Computed values

beta-Ge2Mo(101) surface, 12.4 Å slab
functional: PBE
mean nearest-neighbor separation: 2.662 Å
distance between the top and bottom atomic planes of the slab: 11.25 Å
min. internuclear distance: 2.630 Å

rhombohedral HgTe2Zn(11-20) surface (R3m), 8.9 Å slab
functional: PBEsol
mean nearest-neighbor separation: 2.640 Å
distance between the top and bottom atomic planes of the slab: 7.499 Å
min. internuclear distance: 2.582 Å

orthorhombic GeO4V(010) surface (Cmmm), 12.9 Å slab
functional: PBE
mean nearest-neighbor separation: 1.871 Å
distance between the top and bottom atomic planes of the slab: 12.17 Å
min. internuclear distance: 1.794 Å

trigonal Ga2SSe (P-3m1), ultrathin sheet, layer count 3
functional: PBE+D3(BJ)
mean nearest-neighbor separation: 2.408 Å
vertical distance between the top and bottom atoms: 20.38 Å
average spacing between neighboring layers: 7.831 Å

NbV, slab cut parallel to the (100) plane, ≈8 Å thick, V → Ta substitution at the outermost V sites
functional: PBE
remark: doubtful
mean nearest-neighbor separation: 2.639 Å
vertical distance between the top and bottom atoms: 6.308 Å
shortest interatomic distance between a substituted site and the remainder of the film: 2.629 Å

monoclinic In2N5Sc3(100) surface (C2/m), 4.7 Å slab
functional: PBEsol
mean nearest-neighbor separation: 2.053 Å
distance between the top and bottom atomic planes of the slab: 3.473 Å
min. internuclear distance: 2.023 Å

NiSi (Pmmn), (100) surface, 5.9 Å film
functional: PBEsol
mean nearest-neighbor separation: 2.293 Å
distance between the top and bottom atomic planes of the slab: 4.356 Å
min. internuclear distance: 2.252 Å

monoclinic Se2Te2TiV (Pm), ultrathin sheet, layer number N = 1
functional: PBE+D3(BJ)
mean nearest-neighbor separation: 2.574 Å
vertical distance between the top and bottom atoms: 3.349 Å
lattice parameter a: 3.526 Å
b-axis length: 6.075 Å

GaNi2Zn, slab cut parallel to the (110) plane, ≈8 Å thick, Ga → Si substitution at the outermost Ga sites
functional: PBEsol
mean nearest-neighbor separation: 2.413 Å
vertical distance between the top and bottom atoms: 6.170 Å
shortest interatomic distance between a substituted site and the remainder of the film: 2.395 Å

Cd4S3Se (Cm), (010) surface, 10.6 Å film
functional: PBE
mean nearest-neighbor separation: 2.532 Å
distance between the top and bottom atomic planes of the slab: 9.072 Å
min. internuclear distance: 2.458 Å

lautite (AsCuS) (Pnma), (010) surface plane, 7.7 Å slab
functional: PBE
mean nearest-neighbor separation: 2.264 Å
distance between the top and bottom atomic planes of the slab: 6.030 Å
min. internuclear distance: 2.237 Å

orthorhombic TiNiSi (Pnma), (001) surface, 14.1 Å film
functional: PBE
mean nearest-neighbor separation: 2.399 Å
distance between the top and bottom atomic planes of the slab: 12.79 Å
min. internuclear distance: 2.274 Å

rhombohedral KS2Ti(11-20) surface (R-3m), 3.7 Å slab
functional: PBE
mean nearest-neighbor separation: 2.603 Å
distance between the top and bottom atomic planes of the slab: 2.515 Å
min. internuclear distance: 2.361 Å

Ta3MoCo2 (Fmm2), (110) surface, 6.4 Å film
functional: PBEsol
mean nearest-neighbor separation: 2.480 Å
distance between the top and bottom atomic planes of the slab: 5.101 Å
min. internuclear distance: 2.415 Å

orthorhombic Ag2CuSn(100) surface (Pmmn), 9.4 Å slab
functional: PBE
mean nearest-neighbor separation: 2.834 Å
distance between the top and bottom atomic planes of the slab: 7.221 Å
min. internuclear distance: 2.748 Å

YInN2 (P4/mmm), (110) surface, 4.8 Å film
functional: PBE
mean nearest-neighbor separation: 2.291 Å
distance between the top and bottom atomic planes of the slab: 2.453 Å
min. internuclear distance: 2.276 Å